DFT results

C4H12O3P2 in C2/c; r2SCAN+rVV10; nearest neighbours (C–H) 1.09 Å; nearest neighbours (P–O) 1.49 Å
Mn4O7F in Pc; r2SCAN+U; states at the Fermi level per eV per atom of its element (Mn 3d) 0.097; states at the Fermi level per eV per atom of its element (O 2p) 0.037; states at the Fermi level per eV per atom of its element (F 2p) 0.010
Ti3Si in Pmmn; DFT-r2SCAN; field gradient Vzz (Si) -1.65 ×10²¹ V/m²; field gradient's asymmetry (Si) 0.88
Mn2FeSbO6 in P21/c; r2SCAN+U; elastic constant (C44) 85.4 GPa; elastic constant (C55) 82.9 GPa; elastic constant (C66) 82.3 GPa; elastic constant (C15) 1.7 GPa; elastic constant (C25) -0.6 GPa; elastic constant (C35) -1.0 GPa
Nb6WIr in Amm2; DFT-r2SCAN; permittivity at 633 nm (ε1) -10; permittivity at 633 nm (ε2) 29
LaCo3 in R-3m; DFT-r2SCAN; absorption of a small sphere in water (400 to 700 nm) 12 μm²/μm³; absorption of a small sphere in water (700 to 1350 nm) 5.2 μm²/μm³
Sm2Ru3Ge5 in Ibam; DFT-r2SCAN; mean interband ε2 from 800 to 2500 nm 27
Ba2MnCrO6 in C2/m; r2SCAN+U shifted to the HSE06 gap; calculated onset above band gap 0.33 eV; onset of direct absorption at 10 per μm 4.61 eV; direct absorption at 589 nm 0.00 per μm; efficiency of an ideal solar cell 0.5 μm thick by direct absorption 7.8 %